First-principles data

Compound; Symmetry; Case; Method; Result
Nb6CoRh; Pm-3, no. 200; -; WC; "density of states within about 0.4 eV of the Fermi level 0.982 states/eV per atom; energy of mixing from Nb3Rh and Nb3Co in the Pm-3n structure 4.152 meV/atom"
Sc4Te4Se; C2/m; I substituting for Te (5-fold site), 1 in 12; SOGGA; density of states within about 0.4 eV of the Fermi level 0.486 states/eV per atom